Computed values

Crystal  System  Theory  Hf 6s character of the orbital vacated on vertical ionization [%]  Hf 5d character of the orbital vacated on vertical ionization [%]  Proportion of the orbital vacated on vertical ionisation lying outside the occupied shells of the free atoms [%]  RMS radius of the orbital vacated by vertical ionization [Å]
gaseous Hf(NMe2)2  name: bis(dimethylamido)hafnium  ωB97M-V//ωB97X-D3(BJ)  59  33  4  1.9